Computed values

Task: estimate the DFT-HSE06 result for ScAuAgGa intermetallic in F-43m (remark: doubtful: it includes the strain energy of another functional's geometry).
Answer: heat of formation -0.51 eV atom⁻¹

Q: What does DFT-HSE06 give for an isolated sheet of PtSe2Br2?
A: The ionisation energy is 6.47 eV.

Q: What does DFT-PBEsol give for the (010) surface of CaNi2In2 in C2/m (6.0 Å film)?
A: The WF is 3.79 eV.

Task: estimate the vdW-DF3-opt2 result for the (010) surface of CaP4 in P21/c (10.3 Å film) (remark: doubtful: it includes the strain energy of another functional's geometry).
Answer: γ_surf 0.92 J m-2

Task: estimate the SevenNet-0 (machine-learned potential) result for ZrGe2O6 in P-31m.
Answer: heat of formation -2.23 eV atom⁻¹

Task: estimate the vdW-DF-cx result for Ta4WC5 in C2/m (remark: doubtful: it includes the strain energy of another functional's geometry).
Answer: heat of formation -0.57 eV atom⁻¹

Q: What does DFT-r2SCAN give for Sc5GeS5 in C2/m?
A: The N(E) within ~0.4 eV of E_F is 0.222 states/eV per atom.

Task: estimate the DFT-PBEsol result for a Va_La^× center in lanthanum silver copper germanide (LaAgCuGe2) in I-4m2 (25-atom cell).
Answer: N(E) within ~0.4 eV of E_F 0.343 states/eV per atom

Q: What does PET-MAD-S 1.6 (machine-learned potential) give for LaPdZn intermetallic in Pnma?
A: The heat of formation is -0.73 eV atom⁻¹.

Task: estimate the PET-MAD-S 1.6 (machine-learned potential) result for a neutral Cu-on-Rh antisite (4-fold site) in Sc2Rh5CuB2 in P4/mbm (40-atom cell, from the pure elements).
Answer: formation enthalpy 1.21 eV

Task: estimate the r²SCAN+SOC result for an Y_La center in lanthanum rhodium platinum boride (LaRh2PtB) in P2/m (1 in 6).
Answer: N(E) within ~0.4 eV of E_F 0.216 states/eV per atom

Q: What does DFT-HSE06 give for a sheet of NbSn2S6?
A: The N(E) within ~0.4 eV of E_F is 0.198 states/eV per atom.

Task: estimate the DFT-PBEsol result for La2PtSi in P21/m.
Answer: incompressibility 78 GPa

Q: What does DFT-PBEsol give for a Ba_Ti center in ilmenite nickel titanate (1 in 8) (remark: not the ground state)?
A: The total spin moment per cell is 14 Bohr magnetons and the largest single-site spin moment (m_max) is 1.492 Bohr magnetons.

Q: What does DFT-HSE06 give for a (100)-oriented surface of copper cadmium indium sulfide (CuCd2InS4) in I-42m (5.6 Å film)?
A: The calculated bandgap is 2.11 eV.

Q: What does DFT-PBEsol give for a (100)-oriented surface of MnGaAl2 intermetallic in I4/mmm (7.5 Å film)?
A: The γ_surf is 1.54 J m-2.

Q: What does DFT-PBEsol give for cesium aluminum selenide (CsAlSe2) in C2/c (remark: without LO-TO splitting)?
A: The top zone-centre optical mode is 435 1/cm.

Q: What does r²SCAN+SOC give for a (110)-oriented surface of HfTiNbSn intermetallic in P4mm (7.4 Å film) (remark: doubtful: it includes the strain energy of another functional's geometry)?
A: The γ_surf is 1.61 J m-2.

Task: estimate the DFT-r2SCAN result for TiNb2Mo5 intermetallic in I4/mmm.
Answer: volume 16.2 A^3/atom

Q: What does r²SCAN+D3(BJ)-ATM give for Cd2MgSTe2 in Cm?
A: The heat of formation is -0.82 eV atom⁻¹.

Q: What does r²SCAN+D4 give for Sb substituting for Bi in Ba3BiO in R-3m (1 in 7)?
A: The energy of substitution is -0.28 eV.

Q: What does DFT-PBEsol give for Mn substituting for Ni in NiSi2 in I4/mmm (under -0.75% of biaxial strain in the (001) plane, 1 in 8)?
A: The energy of substitution is -0.24 eV.

Q: What does r²SCAN+SOC give for a Va_C^× center in hafnium ruthenium carbide (HfRu3C) in Pm-3m (40-atom cell)?
A: The N(E) within ~0.4 eV of E_F is 0.403 states/eV per atom.

Task: estimate the SCAN+rVV10 result for an As_Se center (site 1 of 2) in a sheet of ReSeTe (1 in 12) (remark: doubtful).
Answer: WF 4.92 eV